| Crystal | Symmetry | System | Theory | Remark | Result |
|---|---|---|---|---|---|
| aqueous conversion of [TiF(OH)2(H2O)3] (octahedral, doublet) to [TiF(OH)2(H2O)2] (trigonal bipyramidal, doublet) | - | balanced with H2O(l) | LC-ωPBE-D3(BJ)/SMD//B3LYP-D4 with no outer waters | not checked against measurements | standard Gibbs energy change at 25 °C -1.7 kJ/mol |
| manganese at a Σ5 (001) twist grain boundary in face-centered cubic iridium | - | sitting substitutionally on Ir positions, solute excess counted as 2.71 solute atoms per nm² | r2SCAN + Landauer transport | this method missed its lab check on pure metals' clean boundaries; what a magnetic solute adds depends strongly on the functional; may not be converged | specific resistance added to the clean boundary's 0.164 fΩ m²; specific resistance 0.768 fΩ m²; mean electron reflection probability 60.9 %; Landauer conductance per area 0.7926 ×10¹⁵ S/m² |
| monoclinic HfO2 | P21/c | Y on Hf's site next to interstitial Li, charge +1, spin 1/2, about C1 symmetry, nucleus: Hf with 7 O at 2.03 to 2.23 Å, 2.23 Å from the atom with the most spin | r2SCAN on HSE06 geometries | a lower, rearranged state exists | net spin on the atom (in its Voronoi cell) -0.011 electrons |
| diamond-cubic Ge | Fd-3m | interstitial Ti, at the measured lattice, charge +1, spin 3/2, about Td symmetry, nucleus: Ge with 4 Ge at 2.45 Å, 6.19 Å from the atom with the most spin, mean of 12 alike | PBEsol on HSE06 geometries | - | net spin on the atom (in its Voronoi cell) 0.006 electrons |
| layered hexagonal AlN alloyed with Y (8.33% of the cation sublattice), flat layers imposed | - | epitaxial constraint: wurtzite-phase (0001), biaxial strain -3%, single quasirandom configuration, Al44Y4N48 | DFT-PBEsol | not checked against measurements | lattice constant a 3.079 Å; lattice constant c 5.562 Å |
| amorphous Ga-Zn oxide (Ga:Zn = 5:1) | - | O atom (bonded to 3 Ga and 1 Zn; 3.95 Å from the defect) at an O vacancy with one H 2.9 Å away (charge -1; as H on metal; the missing O was bonded to 3 Ga; the metals nearest to the vacant site are Ga at 1.6 Å, Ga at 1.6 Å, Ga at 2.1 Å, Ga at 3.4 Å and Ga at 3.4 Å) | LAK on r2SCAN geometries | such values missed their lab check; a learned potential made the glass; metals trap two of the electrons | quadrupole coupling C_Q of ¹⁷O 3.39 MHz |
| ordered Hf0.5Zr0.5O2 | Pc | (La_{Hf}–C_{O}) defect complex, polar orthorhombic phase, Hf and Zr in alternate (001) planes, charge 0, spin 1/2, on the O site with 2 Hf and 2 Zr at a mean 2.19 Å, about C1 symmetry, nucleus: Zr with 7 O at 2.00 to 2.58 Å and 1 C at 2.15 Å, 2.15 Å from the atom with the most spin | DD-PBE0 on HSE06 geometries | this charge is never the stable one; the sign means little, as η is near 1 | quadrupole coupling eQVzz/h of ⁹¹Zr -39.2 MHz |
| amorphous SiO2 with 4.1 OH per nm² | - | Zr atom (in C2H6NZr; bonded to N, and to 4 O of the surface) of the adsorbed product of the step O-H* + (O)2Zr(NMe2)2* → (O)3Zr(NMe2)* + HNMe2 (earlier: Zr(NMe2)4 binds at O-H and loses NMe2 as HNMe2, then the grafted group loses NMe2 as HNMe2 to another O-H), coverage 0.69 per nm² | PBEsol ΔSCF on r2SCAN+rVV10 geometries | its lab check passed, but had no case like this; one small patch, and a learned potential made the glass; the surface is metastable, as it has a lower form; its calibration, in a metal, may not carry over; the product may have lower forms; less sure for a transition metal in a compound | core-level Zr 3d5/2 binding energy (from the vacuum level of the adsorbate-free surface, calibrated to one measured line) 187.39 eV |
| dissociation of adsorbed CH3CHC into adsorbed CH2CHC and H on Mo/Si-terminated tetragonal MoSi2(110) | - | - | rev-vdW-DF2 | not checked against measurements | reaction energy (each species adsorbed separately) 0.14 eV |
| hydroxylated m-ZrO2(-111) (2.3 terminal OH, 2.3 bridging OH, 2.3 H2O per nm²) | - | etch step *Zr + *OH + HF(g) + H2O(g) → *Zr-F + H2O(g) + H2O(g) (HF turning OH into H2O, with H2O as the proton's relay), 1.33 nm² supercell | r2SCAN+rVV10 | - | change in the cell's outward dipole (after the step, with any gaseous product gone, from the surface before the step) -0.01 e Å |
| CuPd | Pm-3m | brittle cleavage parallel to the (100) crystallographic plane | DFT-r2SCAN | this method missed its lab check; leaves out plastic flow and lattice trapping | Griffith mode-I fracture toughness (lowest over the crack front's directions) 0.71 MPa m^0.5; Griffith mode-I fracture toughness (highest over the crack front's directions) 0.79 MPa m^0.5 |
| GaN (000-1) face covered with adsorbed hydrogen | - | reaction NH2(g) + H* → NH3(g) (abstraction by a radical) at a surface N atom, H on 3 of every 4 surface atoms, 1.05 nm² slab cell | rev-vdW-DF2//r2SCAN+rVV10 | r2SCAN+rVV10 missed its lab check on barriers | activation barrier (from the adsorbed state) 0.19 eV; transition-state energy (relative to the separated reactants) -0.25 eV; reverse barrier (from the adsorbed products) 0.40 eV; overall barrier (largest rise from any state to a later one, desorption included) 0.44 eV |
| Janus monolayer of SnS-type SnGeTe2 with the GeTe half above and the SnTe half below | - | nonpolar reference, fully relaxed | r2SCAN+rVV10 | not checked against measurements | energy relative to the polar form 72.63 meV per 4-atom cell |
| the reactant complex of the gas-phase ligand exchange Cu(dmap)2 + SiH2Cl2 → CuH(dmap) + SiHCl2OCH(CH2N(CH3)2)(CH3) | - | doublet; dmap: 1-dimethylamino-2-propoxide | ωB97X-D3(BJ) | - | Si-O distance (bond that the reaction forms) 1.88 Å; Si-O Mayer bond order (bond that the reaction forms) 0.59 |
| gaseous NbF5(NCMe) | - | name: (acetonitrile)pentafluoroniobium | r2SCAN-D4//ωB97X-D3(BJ) | not checked against measurements | vertical ionization energy 12.19 eV; adiabatic ionization energy (the cation is rearranged) 11.38 eV; vertical electron affinity 0.57 eV; anion vertical detachment energy (the anion is in loosely held pieces) 2.65 eV |
| fluorinated MgO(111) (13.1 bridging F nm⁻²) with 8.7 HF nm⁻² adsorbed | - | surface unit cell of 0.92 nm² | r2SCAN+rVV10 | a rebuilt layer, which a real surface needn't reach; from a provisional projection | mean F-Mg ICOHP (added F bonded to 4 Mg, with at least one of those over 0.6 Å above it) -1.03 eV; mean F-Mg bond order ICOBI (added F bonded to 4 Mg, with at least one of those over 0.6 Å above it) 0.08 |